the reaction Hdmap* → dmap* + H* on Al/Cu-terminated η2-CuAl(001) (axes b < c < a) (Hdmap: 1-dimethylamino-2-propanol, dmap: 1-dimethylamino-2-propoxide) was studied in harmonic transition-state theory on rev-vdW-DF2 (remark: this method missed its lab check on barriers), where its log10 k_f(200 °C) in s⁻¹ equals 11.3, its log10 k_f(300 °C) in s⁻¹ equals 11.5, its log10 k_f(400 °C) in s⁻¹ equals 11.7, its lg(k_rev/s⁻¹) at 300 °C, site-normalised, unit coverages equals 1.2 and its log10 of the reaction probability per incident gas molecule at 300 °C equals 0.0.

the reaction (CH3)3CNH2* → (CH3)3CNH* + H* on Mo(110) precovered with 2.3 (EtCp) per nm² (1.75 nm² cell) was studied in harmonic transition-state theory on RPBE//rev-vdW-DF2 (remark: may be too fast, as any rise to the separated fragments isn't counted; the reactant is unbound in this method, so this means little), where its log10 k_f(200 °C) in s⁻¹ equals 2.3, its log10 k_f(300 °C) in s⁻¹ equals 4.1 and its log10 k_f(400 °C) in s⁻¹ equals 5.4.